transition-state theory on r²SCAN+rVV10 (no better than guessing on published processes) predicts that the initial uptake of MoCl5 after the inhibitor p-toluidine (100 Pa; a full layer wherever it stays) on bare Mo(110) vs. a-SiO₂ (4.1 OH/nm²) (precursor pressure of 10 Pa) (remark: this method missed its lab check on sticking probabilities; first steps on ideal surfaces, not a film's selectivity; one patch of a glass that a learned potential made; the slab has a lower form; this approach missed its lab check on selectivity; uptake on Mo(110) may be too high; uptake on SiO2 may be too low) has a log10 of the uptake rate ratio of Mo(110) to SiO₂ at 250 °C of 1.0, a log10 of the uptake rate ratio of Mo(110) to SiO₂ at 400 °C of 1.8 and a log10 of the uptake rate ratio of Mo(110) to SiO₂ at 550 °C of 2.2.